Simulation summary

formula & space group & system & expt. & functional & remark & net spin moment [μ_B/atom] \\
\hline
Mn5Cu & Cmmm & - & - & PBEsol & doubtful & 0.2 \\
TiV2MoO6 & R3 & - & - & HSE06 & doubtful & 0.2 \\
Co2GaGe & Fm-3m & biaxially strained by +3% in the (001) plane & - & WC & - & 0.3 \\
RuPt3Ni2 & P3m1 & constrained to the RuCo3Ni2 lattice & - & HSE06 & - & 0.5 \\
CoNi3 & R-3m & - & CoNi3 (Fm-3m): saturation moment per atom 0.9 μB (extrapolated to 0 K and infinite field, magnetic induction) & LDA & - & 0.8 \\
Cs2PuCl6 & P-3m1 & biaxially strained by +1.6% in the (11-20) plane & - & HSE06 & - & 0.4 \\
Ni2AgAu & P2/m & - & - & HSE06 & doubtful: the cell isn't fully relaxed & 0.5 \\
Er3InN & Pm-3m & - & - & LDA (VWN) & - & 1.6 \\